We ran B2GP-PLYP-D3(BJ)//ωB97X-D3(BJ) on MoBr(CO)2⁻ formation from gaseous MoBr(CO)3 by electron-induced dipolar dissociation with loss of CO⁺ (remark: not checked against measurements) and found that its thermochemical threshold energy at 0 K is 13.41 eV.
When an O atom (bonded to 4 In; 2.95 Å from the defect) at an O vacancy holding one H (charge -1; as H on metal; the missing O was bonded to 2 In and 2 Zn; nearest metals In at 1.7 Å, Zn at 1.9 Å, Zn at 2.0 Å, Zn at 2.6 Å and Zn at 3.3 Å) in amorphous indium gallium zinc oxide with an atomic ratio of In:Ga:Zn = 1:1:2 is calculated with r²SCAN (remark: such values missed their lab check; a learned potential made the glass; it may ionize in a larger cell; metals trap two of the electrons, and in HSE06 such forms are almost never as stable as charge +1; includes a lasting rearrangement of the glass; the sign means little, as η is near 1), the quadrupole coupling C_Q of ¹⁷O is -1.58 MHz and the field-gradient asymmetry η is 0.93.